DFT results

* rhombohedral Ag$_{5}$W (R32, No. 155): EAM (force field) bulk modulus 112 GPa
* orthorhombic ordered Sr$_{3}$Si$_{0.5}$Ge$_{0.5}$O (Imm2, No. 44): HSE highest zone-centre vibration of the computed cell 345.5 cm⁻¹, energy of mixing from Sr3SiO and Sr3GeO in the Imma structure 0.085 meV/atom
* orthorhombic ordered In$_{0.25}$Ga$_{0.5}$Al$_{0.25}$As (Amm2, No. 38): SCAN+rVV10 volume 23.9 Å³/atom
* monoclinic Ag$_{2}$K$_{2}$Se$_{4}$Zr (C2/m, No. 12): r²SCAN mean electron effective mass 0.45 m_e
* monoclinic AlGa$_{2}$Te$_{3}$ (C2/m, No. 12): MVS hole mass (harmonic mean over directions) 0.665 m_e
* Ag3Sb (Pmmn), +2.25% biaxial strain in the (010) plane, other dimensions held: HSE calculated band gap 0.00 eV; vs measured: unstrained Ag3Sb (phase not stated): band gap 0 eV (metallic, no gap)
* tetragonal Al$_{2}$TiW$_{2}$ (P4/mbm, No. 127): HSE formation energy -0.09 eV/atom
* tetragonal CInScTi$_{2}$ (P4/mmm, No. 123): r²SCAN formation energy -0.70 eV/atom